* Si4TaZr5 [P4/m]: PET-OMAD-S (machine-learned potential) heat of formation -0.93 eV/atom